DFT results

| Compound | Space group | Case | Functional | Remark | E<sub>surf</sub> [J m-2] |
|---|---|---|---|---|---|
| AuAg4In | Cmmm | (010) surface, 12.5 Å film | r²SCAN | - | 1.1 |
| Sc-Zr-Zn compound ScZrZn<sub>2</sub> | P4/mmm, #123 | (110) slab, slab thickness = 9.2 Å | HSEsol+SOC | doubtful: it includes the strain energy of another functional's geometry | 1.7 |
| CaNi<sub>2</sub>P<sub>4</sub> (calcium nickel phosphide) | Fddd, #70 | (100) slab, slab thickness = 3.8 Å | r2SCAN+rVV10 | doubtful: it includes the strain energy of another functional's geometry | 1.0 |
| Ca-Pt-Ag compound Ca<sub>4</sub>Pt<sub>3</sub>Ag | R-3m, #166 | (10-10) slab, slab thickness = 5.7 Å | HSE | doubtful: it includes the strain energy of another functional's geometry | 0.8 |
| Pt<sub>3</sub>Te<sub>2</sub> (platinum telluride) | R32, #155 | (0001) slab, slab thickness = 10.6 Å | r²SCAN | - | 0.9 |
| MgNi4As2 | P42/mnm | (001) surface, 3.7 Å film | HSE | doubtful: it includes the strain energy of another functional's geometry | 1.4 |
| (100) CuSr<sub>2</sub>Ge<sub>2</sub>O<sub>7</sub> surface | P-42<sub>1</sub>m, #113 | slab thickness = 12.4 Å | r²SCAN | - | 1.1 |
| Y4RuCu3 | P4/mmm | (110) surface, 9.6 Å film | HSE | doubtful: it includes the strain energy of another functional's geometry | 1.2 |
| (110) chalcopyrite Ga<sub>0.5</sub>Al<sub>0.5</sub>As surface | - | slab thickness = 10.0 Å | r2SCAN+SOC | doubtful: it includes the strain energy of another functional's geometry | 0.8 |
| Sc4HfN4 | R-3m | (10-11) surface, 5.5 Å film | GGA-PBEsol | - | 2.5 |
| Hf-Mn-Fe compound Hf<sub>5</sub>MnFe<sub>4</sub> | P4/mmm, #123 | (110) slab, slab thickness = 4.4 Å | HSE | doubtful: it includes the strain energy of another functional's geometry | 1.6 |
| VTaO<sub>4</sub> (vanadium tantalum oxide) | P2<sub>1</sub>/c, #14 | (010) slab, slab thickness = 9.4 Å | MACE-MPA-0 (machine-learned potential) | - | 1.1 |
| (010) CuYSTe surface | P2<sub>1</sub>/c, #14 | slab thickness = 7.4 Å | HSE | - | 0.8 |
| Mn-Ni-Al compound MnNi<sub>2</sub>Al<sub>3</sub> | P4/mmm, #123 | (110) slab, slab thickness = 7.9 Å | HSE12 | doubtful: it includes the strain energy of another functional's geometry | 1.5 |
| V-Pd compound V<sub>2</sub>Pd<sub>3</sub> | I4/mmm, #139 | (110) slab, slab thickness = 3.8 Å | HISS | doubtful: it includes the strain energy of another functional's geometry | 2.0 |
| Mg-Pd-Al compound Mg<sub>2</sub>PdAl | P6<sub>3</sub>/mmc, #194 | (11-20) slab, slab thickness = 10.9 Å | PET-OMAD-S (machine-learned potential) | - | 1.2 |
| InBiTe (indium bismuth telluride) | Pnma, #62 | (010) slab, slab thickness = 6.7 Å | vdW-DF3-opt2 | doubtful: it includes the strain energy of another functional's geometry | 0.5 |
| Fe-Co-Pd-Ni compound Fe<sub>4</sub>CoPdNi<sub>2</sub> | I4mm, #107 | (100) slab, slab thickness = 7.2 Å | GGA-PBEsol | - | 2.6 |
| Mn<sub>2</sub>ZrWO<sub>8</sub> (manganese zirconium tungsten oxide) | Cmmm, #65 | (010) slab, slab thickness = 10.5 Å | HISS | not the ground state; doubtful: it includes the strain energy of another functional's geometry | 0.3 |
| ZrNbAlC (zirconium niobium aluminum carbide) | P-6m2, #187 | (11-20) slab, slab thickness = 4.8 Å | GGA-PBEsol | - | 2.4 |
| YTi2Co3 | P4/mmm | (110) surface, 4.2 Å film | MACE-MPA-0 (machine-learned potential) | - | 1.3 |
| Ca-Mg-Au-Al compound CaMgAuAl | C2/m, #12 | (110) slab, slab thickness = 8.1 Å | DFT-LDA | doubtful: it includes the strain energy of another functional's geometry | 1.2 |
| Y-Sc compound YSc<sub>8</sub> | I4/mmm, #139 | (110) slab, slab thickness = 20.7 Å | MS1 | doubtful: it includes the strain energy of another functional's geometry | 1.2 |
| Mg2CdHgTe4 | P3m1 | (11-20) surface, 11.4 Å film | vdW-DF2 | doubtful: it includes the strain energy of another functional's geometry | 0.3 |
| Zr-Ni-Cu compound Zr<sub>2</sub>NiCu | P2<sub>1</sub>/m, #11 | (010) slab, slab thickness = 8.3 Å | r2SCAN+rVV10 | - | 2.2 |
| Sc-Hf-Cu compound Sc<sub>3</sub>HfCu<sub>2</sub> | P4/mmm, #123 | (110) slab, slab thickness = 4.5 Å | vdW-DF | doubtful: it includes the strain energy of another functional's geometry | 1.3 |
| Ti-Mo-Al compound TiMoAl<sub>4</sub> | Imma, #74 | (001) slab, slab thickness = 12.1 Å | GGA-PBEsol | - | 1.8 |
| Ti-V compound TiV<sub>3</sub> | P4/nmm, #129 | (100) slab, slab thickness = 7.5 Å | r2SCAN+rVV10 | - | 2.6 |
| CaPtSi (calcium platinum silicide) | P2<sub>1</sub>/c, #14 | (010) slab, slab thickness = 8.6 Å | MS1 | doubtful: it includes the strain energy of another functional's geometry | 1.1 |
| LaPtGe<sub>3</sub> (lanthanum platinum germanide) | I4mm, #107 | (100) slab, slab thickness = 4.5 Å | r²SCAN | - | 0.8 |
| AgGaTe2 | P21/c | (100) surface, 7.6 Å film | GGA-PBEsol | - | 0.1 |
| (100) ordered Mg<sub>0.4</sub>Zn<sub>0.6</sub>Se surface | I-4m2, #119 | slab thickness = 4.1 Å | r²SCAN | - | 0.4 |